Calculated properties

crystal; symmetry; system; theory; remark; result; experimental value
an O vacancy holding one H in amorphous Ga-Zn oxide (Ga:Zn = 2:1); -; mean over sites; DD-PBE0; "a learned potential made the glass; not checked against measurements"; "smallest single-jump barrier for metal-bonded H to form a hydroxyl group, charge state +1 1.46 eV; lowest single-jump barrier, M–H → M′–H, charge +1 1.91 eV"; -
aqueous cleavage of the Ga-O bond of Ga(OH)2(H2O)-OZn(OH)(H2O)2 (a cluster model of an oxide of In, Ga, Zn or Sn, such as IGZO or ITO) by HF2⁻; -; 3 extra explicit H2O, [etchant] = 1 M, incoming ligand coordinates to the metal first; ωB97M-V/SMD//B3LYP-D4; "this method missed its lab check; includes the metal's uptake of water; the metal may hold too few waters; forms with a further bridge, which can be much lower, were left out"; "electronic energy of the entrance-channel complex relative to the separated-reactant asymptote -99.8 kJ mol⁻¹; TS1 electronic energy relative to the free reactants (Ga-F bond forms) -88.1 kJ mol⁻¹; electronic energy of the pre-cleavage intermediate bearing a new non-water ligand on the metal, referenced to the free reactants -98.0 kJ mol⁻¹; second-step (Ga–O bond scission) transition-state electronic energy relative to the reactants at infinite separation -72.4 kJ mol⁻¹; ΔE_elec of the product complex vs. separated reactants -94.8 kJ mol⁻¹"; -
wurtzite AlN containing 4.17 at.% lanthanum relative to total cations; -; zero external stress, random alloy modelled by one Al46La2N48 SQS; hybrid DFT (HSE06); the same calculation in r2SCAN+rVV10 missed its lab check; "ε_∞ perpendicular to c 4.34; optical dielectric constant along the c-axis 4.50"; -
oxygen vacancy (V_O) in amorphous indium gallium zinc oxide with In:Ga:Zn = 3:1:2; -; 168-atom cell, configuration 4; DFT (r2SCAN); "a learned potential made the glass; not checked against measurements; the RPA puts such levels lower in energy; corrected for the glass's own relaxation"; E_C − ε(+2/0) with each charge state at its lowest-energy site -0.38 eV; -
the gas-phase reaction MoO2Br2 + Si(O)(OSiH3)2 → MoO2(OSiBr(OSiH3)2)Br; -; "second reactant: a molecular model of a silanone, which is an Si=O; surface modeled: silica"; collision theory for hard spheres 5 Å across; "not checked against measurements; no saddle was found, and the real rate may be far lower"; "upper limit to log₁₀ k at 100 °C (high-pressure limit, k in cm³ molecule⁻¹ s⁻¹) -9.6; upper limit to log₁₀ k at 200 °C (high-pressure limit, k in cm³ molecule⁻¹ s⁻¹) -9.6; upper limit to log₁₀ k at 300 °C (high-pressure limit, k in cm³ molecule⁻¹ s⁻¹) -9.5; upper limit to log₁₀ k at 400 °C (high-pressure limit, k in cm³ molecule⁻¹ s⁻¹) -9.5"; -
ion-pair dissociation of gaseous Ru(C6H6) into Ru⁻ and C6H6⁺ by electron impact; -; -; B2GP-PLYP-D3(BJ)//ωB97X-D3(BJ); "not checked against measurements; an atom's spin-orbit lowering may be too small"; thermochemical reaction threshold ΔE(0 K) 10.37 eV; -
Zn in place of one Cu atom 1.2 Å below the Cu(110) surface; -; -; rev-vdW-DF2; -; "h_Zn above the clean-surface top atomic plane -1.05 angstrom; distance of Zn from the ideal lattice position 0.11 angstrom; shortest Zn–Cu distance 2.50 angstrom; atoms-in-molecules (AIM) charge of zinc 0.21 e; largest shift in a host atom's position 0.07 angstrom"; -
pyridine adsorbed on Si0.5Ge0.5(100), with OH on each dimer's Si and H on its Ge, on alternate sides of the row; -; coverage 0.82 per nm², intact; r2SCAN+rVV10; one random arrangement of the alloy; "Q_Bader(adsorbate), net 0.08 e; vacuum level shift upon adsorption -0.42 eV"; -
reaction Ti(CH3C(CH2)CH3)CpCl2* → TiCpCl2* + CH3C(CH2)CH3* on Al-terminated Al3Ti(110); -; -; harmonic transition-state theory on r2SCAN+rVV10//rev-vdW-DF2; "the same calculation in rev-vdW-DF2 missed its lab check on barriers; the barrier may be far too high, as the path may not begin at the reactant's lowest pose"; "log10 of the forward rate constant in s⁻¹ at 200 °C 11.3; log10 of the forward rate constant in s⁻¹ at 300 °C 11.9; log10 of the forward rate constant in s⁻¹ at 400 °C 12.3"; -
Mg and Hf co-doped wurtzite GaN (25% and 25% of cation sites, respectively); -; zero external stress, random alloy modelled by one Ga24Mg12Hf12N48 SQS; r2SCAN+rVV10; -; "mean in-plane Born effective charge of N (plane normal to c) -2.71 e; average Born effective charge of N along the c axis -2.92 e"; -
RhF3(a) → RhF2(a) + F(a) on RhAl(110)-Al/Rh; -; -; harmonic transition-state theory on RPBE//rev-vdW-DF2; -; "log10 of the forward rate constant in s⁻¹ at 200 °C 6.6; log10 of the forward rate constant in s⁻¹ at 300 °C 7.7; log10 of the forward rate constant in s⁻¹ at 400 °C 8.5; log10 of the backward rate constant in site⁻¹ s⁻¹ at 300 °C and unit coverages -0.6"; -
adsorbate-free GaSb(110); -; reaction Te (adatom) + Sb (top layer) → Te (top layer) + Sb (adatom) (an adatom's exchange into the top layer), 1.58 nm² supercell; transition-state theory on RPBE//r2SCAN+rVV10; "not checked against measurements; a spin crossing wasn't calculated; a structure isn't fully relaxed; its electronic state is in doubt"; "log10(k/s⁻¹) from an intermediate at 400 °C 5.8; log10(k/s⁻¹) from an intermediate at 550 °C 7.0; log10(k/s⁻¹) from an intermediate at 700 °C 7.9"; -
Si2H6 adsorbed on Mo(110)-(2×1)-O with 0.5 ML O in threefold hollows; -; intact molecule, surface coverage 0.89 nm^-2; rev-vdW-DF2; partly dissociated, with a bond stretched by over 18%; shortest Si(adsorbate)-Mo(surface) bond length 2.58 angstrom; -
a-SiO2 after densification; -; one NO molecule, at the bottleneck of one simulation cell, in a ring of 8 Si and 8 O, centered 2.05 Å from the nearest atom of the unperturbed glass, shortest O–O contact 2.46 Å; r2SCAN on r2SCAN+rVV10 geometries; "not checked against measurements; the glass is a bond-switching model; the search can miss sites where the gas takes an electron or reacts"; "energy barrier for permeation from the gas phase to the highest saddle point on the most favourable path through the glass 1.86 eV; overall diffusion barrier along the optimal minimum-energy path (MEP) through the glass, referenced to the lowest-energy site 1.75 eV"; -
the reaction W(CH3)* + H* → W* + CH4* on W(110); -; -; harmonic transition-state theory on r2SCAN+rVV10//rev-vdW-DF2; "the same calculation in rev-vdW-DF2 missed its lab check on barriers; only an estimate, as no saddle converged"; "log10 of the forward rate constant in s⁻¹ at 200 °C, per site at unit coverages 2.1; log10 of the forward rate constant in s⁻¹ at 300 °C, per site at unit coverages 3.9; log10 of the forward rate constant in s⁻¹ at 400 °C, per site at unit coverages 5.2; log10 of the backward rate constant in site⁻¹ s⁻¹ at 300 °C and unit coverages 9.5"; -
gas-phase formation of H⁻ and CH2FCF2 from the loosely held adduct CH2FCHF2⁻; -; parent molecule: 1,1,2-trifluoroethane; ωB97M-V//ωB97X-D3(BJ); "not checked against measurements; the ion is at best metastable"; energy of dissociation at 0 K 3.05 eV; -
cubic cobalt aluminide; Pm-3m; freestanding (111) thin film (t = 1.22 nm), 15-layer slab, Al-terminated on both sides; RPBE on rescaled PBEsol geometries; not checked against measurements; "energy ΔE above the bulk crystal at T = 0 K with Al metal as the reservoir for atoms in excess of stoichiometry 0.197 eV/atom; surface energy per nominal area at 0 K (excess atoms referenced to Al metal) 1.65 J/m^2"; -
isolated neutral Ru–Ba diatomic system; -; lowest electronic state found, interaction energy divided by the bare nuclear Coulomb repulsion; scalar-relativistic r2SCAN; not checked against measurements; "Coulomb screening factor for atoms 1.4 Å apart 0.00147; Coulomb screening factor for atoms 1.5 Å apart 0.000906; Coulomb screening factor for atoms 1.6 Å apart 0.000515; Coulomb screening factor for atoms 1.8 Å apart 6.85e-05; Coulomb screening factor for atoms 2 Å apart -0.000108; Coulomb screening factor for atoms 2.2 Å apart -0.000175"; -
TiN(111) with a full monolayer of O at the next-layer N lattice sites and 1/3 ML H bonded to O; -; reaction O-H* + MoF6 → O-MoF5* + HF, surface cell area 0.93 nm², p = 10 Pa; transition-state theory on optB88-vdW//r2SCAN+rVV10; r2SCAN+rVV10 missed its lab check on sticking probabilities; "log10 of the reverse rate constant in s⁻¹ at 250 °C 9.2; base-10 logarithm of the reactive sticking coefficient, 250 °C 0.0"; -
amorphous InGaZnO4; -; "O atom (bonded to 1 In and 2 Ga; 2.42 Å from the defect) at an O vacancy (charge 0; the missing O was bonded to 3 In and 1 Ga; nearest metals In at 1.5 Å, In at 2.1 Å, Ga at 2.5 Å, In at 2.8 Å and Ga at 3.5 Å)"; DFT (r2SCAN); "not checked against measurements; a learned potential made the glass; with the core hole its sign may differ"; "initial-state contribution to the O 1s binding energy shift from the average over O atoms in the defect-free film -0.09 eV; initial-state ΔBE(O 1s) vs. the same atom without the defect 0.14 eV"; -
tetragonal lead titanate; P4mm; Sb-on-Ti substitution; DD-RSH-CAM; -; "minimum Sb–O interatomic distance in charge state +1 1.89 angstrom; magnitude of the Sb displacement from its lattice site for defect charge +1 0.22 angstrom; minimum Sb–O interatomic distance in charge state -1 1.96 angstrom; magnitude of the Sb displacement from its lattice site for defect charge -1 0.12 angstrom"; -
gas-phase reaction TiBr4 + NH3 → TiBr3(NH2) + HBr; -; -; CCSD(T)//PBE0-D3(BJ); not checked against measurements; heat of reaction at 298 K (ΔH, negative if exothermic) 62.4 kJ mol⁻¹; -
wurtzite ZnO containing 33.3 at.% magnesium relative to total cations; -; (0001) film, biaxial strain ε = -1%, one quasi-random cation arrangement in a Zn32Mg16O48 cell; DFT-LDA; not checked against measurements; square of the thickness-mode electromechanical coupling factor k_t 9.1 %; -
PtSi; Pnma; (001) surface, outer planes as cut: Pt/Si/Si/Pt at depths of 0.0/0.7/1.7/2.3 Å, axes: 5.7 × 3.6 × 6.0 Å; optB88-vdW//rev-vdW-DF2; not checked against measurements; workfunction 5.0 eV; PtSi (Pnma): work function 4.97 eV